Task: estimate the HSE06 result for K2CuVS4 (Fddd).
Answer: calculated band gap 2.3 eV

Task: estimate the r2SCAN result for the Sc6VO12(31-42) surface (R-3).
Answer: surface energy per unit area 0.8 J/m²

Q: What does r2SCAN give for the Mg5NiPt6(112) surface (Immm)?
A: The surface energy per unit area is 1.7 J/m².

Q: What does r2SCAN give for Sr2Au3Sb (Fmmm)?
A: The current spin polarization (I_maj − I_min)/(I_maj + I_min) is 0.00 %, the smallest principal plasma frequency is 0.91 eV, the ħω_p (largest principal component) is 3.93 eV, the ρ × λ is 32.1 10⁻¹⁶ Ω m², the ρ × λ (best axis) is 19.7 10⁻¹⁶ Ω m² and the resistivity–mean free path product along the least favorable axis is 313.9 10⁻¹⁶ Ω m².

Task: estimate the r2SCAN result for Sr2PrSbO6 (Fm-3m).
Answer: E_f -2.7 eV/atom

Task: estimate the r2SCAN+rVV10 result for In3S (R-3m).
Answer: bulk modulus B0 45 GPa

Q: What does r2SCAN give for the (010) surface of La2MnO2Se2 (Cmc21)?
A: The surface energy per unit area is 0.9 J/m².

Q: What does phonons at Γ and the response to a field (r2SCAN+rVV10) give for potassium tetrabromoindate (KInBr4) (Pnna)?
A: The static dielectric constant used in AMSET is 5.5 and the effective POP energy is 14 meV.